{"formula": "IrSn", "sg": "P-3m1", "case": "neutral Sn-on-Ir antisite, 36-atom cell", "xc": "DFT (PBE)", "mean density of states in a window of roughly ±0.4 eV centred on E_F [states/eV per atom]": 0.443}
{"formula": "(11-20)-oriented LiCaAlF₆ surface", "sg": "P312, #149", "case": "d_slab = 5.0 Å", "xc": "DFT (PBEsol)", "E_surf [J/m²]": 0.7}
{"formula": "L12 Fe₃Pt", "measured": "ordered moment = 2.7 μB (ordered fcc, for Fe)", "xc": "DFT (PBE)", "mean density of states in a window of roughly ±0.2 eV centred on E_F [states/eV per atom]": 1.121, "mean magnitude of the group velocity on the Fermi surface [10⁵ m/s]": 3.091, "spin polarization near the Fermi level [%]": -60.82, "highest spin magnetic moment among all atomic sites [μ_B]": 2.719}
{"formula": "(100)-oriented NaAlGe surface", "sg": "P4/nmm, #129", "case": "d_slab = 10.5 Å", "xc": "DFT (PBE)", "workfunction [eV]": 3.5}
{"formula": "Zn₃S₂Se", "sg": "P3m1, #156", "case": "neutral zinc self-interstitial (Znᵢ), 36-site supercell", "xc": "LAK", "theoretical widest gap in the density of states around E_F [eV]": 1.468, "theoretical HOMO-LUMO gap [eV]": 1.266}
{"formula": "ordered LiCl₀.₅Br₀.₅", "sg": "P4/mmm, #123", "case": "neutral hydrogen interstitial (Hᵢ), 32-atom supercell, referenced to the pure elements", "xc": "DFT (PBE)", "formation energy E_f [eV]": 2.6}
{"formula": "Hf3Ge2", "sg": "P4/mbm", "case": "neutral Hf vacancy (6-fold site), 30-atom cell, Hf-rich", "xc": "PET-OMat-S (machine-learned potential)", "formation energy E_f [eV]": 3.1}
{"formula": "(100)-oriented MgSc₂Ga₂ surface", "sg": "P4/mbm, #127", "case": "d_slab = 3.6 Å", "xc": "r²SCAN+rVV10", "mean density of states in a window of roughly ±0.2 eV centred on E_F [states/eV per atom]": 1.157}
{"formula": "Ba2TiPbO6", "sg": "P4mm", "xc": "DFT (PBE)", "remark": "doubtful", "static dielectric constant": 41}
{"formula": "V2MoRu", "sg": "Fm-3m", "case": "neutral Ru vacancy, 32-atom cell", "xc": "DFT (r2SCAN)", "mean radial shift ⟨Δr⟩ of the defect's first neighbours (negative if inward) [Å]": -0.040, "maximum host-atom displacement [Å]": 0.040}
{"formula": "ordered In₀.₅Ga₀.₅P", "sg": "P3m1, #156", "case": "neutral indium-on-phosphorus antisite defect (In_P) (next to 3 Ga and 1 In), 36-atom supercell, referenced to the pure elements", "xc": "r²SCAN+D4", "remark": "doubtful", "formation energy E_f [eV]": 2.8}
{"formula": "(100)-oriented perovskite YTiO₃ surface", "sg": "Pnma, #62", "case": "d_slab = 11.4 Å", "xc": "DFT (PBE)", "E_surf [J/m²]": 1.1}
{"formula": "Zr2PdZn", "case": "(110) film, about 10 Å thick, with Au for the outermost Pd", "xc": "DFT (PBEsol)", "mean nearest-neighbour distance [Å]": 2.828, "vertical height h between the lowest and highest atoms [Å]": 7.854, "shortest interatomic distance between a substituted site and the remainder of the film [Å]": 2.864}
{"formula": "4H-SiC", "sg": "P63mc", "case": "(10-10) surface, 8.0 Å film, hydrogen-capped", "measured": "bulk SiC (cubic, F-43m): smallest direct gap = 6.0 eV (300 K)", "xc": "DFT (PBEsol)", "theoretical smallest direct gap [eV]": 2.629}
{"formula": "CrB-type YbSi", "sg": "Cmcm", "case": "neutral Yb vacancy, 32-atom cell, Yb-rich", "xc": "DFT (PBEsol)", "formation energy E_f [eV]": 3.0}
{"formula": "(11-20)-oriented TiAs surface", "sg": "P6₃/mmc, #194", "case": "d_slab = 3.7 Å", "xc": "PW91", "mean density of states in a window of roughly ±0.2 eV centred on E_F [states/eV per atom]": 0.688}